DFT results

formula, symmetry, theory, heat of formation [eV atom⁻¹]
RhFeO₃, #194, r2SCAN+U, -1.3
Al₂MnCrTi₄, #115, r²SCAN, -0.3
Co₂Nb₂BaAs₄, #38, r²SCAN, -0.6
SnGa₂MgO₆, #2, r²SCAN, -2.2
ZnHfSr₂, #51, r²SCAN, -0.1
Co₂LaF₇, #4, r2SCAN+U, -3.2
FeY₂S₅, #14, r2SCAN+rVV10, -1.6
RuTi₄Ge, #11, r²SCAN, -0.6
Zr2W3N6, P63/mcm, r2SCAN+rVV10, -1.1
VCuRb₂O₄, #81, r²SCAN, -2.0
Rh₂CoSi₂, #164, r²SCAN, -0.7
MgLa₂GeO₆, #9, r²SCAN, -3.1
CrVF8, P1, r2SCAN+U+rVV10, -2.9
Cr₂VSc₂Ge₄, #62, r²SCAN, -0.5
ZnGeSb₂, #160, r2SCAN+D4, 0.0
Re₂MoNaO₆, #2, r²SCAN, -1.8
CaLiAs, #62, r²SCAN, -1.2
SiSe₄, #45, r2SCAN+rVV10, -0.2
Al₃Mo₂Sr₃, #25, r²SCAN, -0.2
Sb₃Te₅, #12, r2SCAN+rVV10, -0.1
Au₄Cu₂La, #7, r²SCAN, -0.5
Fr4SnTe4, P-43n, r2SCAN+rVV10, -1.0
Ag5S3, Cmcm, r2SCAN+rVV10, -0.1
Au₂Zn₂O₃, #15, r²SCAN, -0.8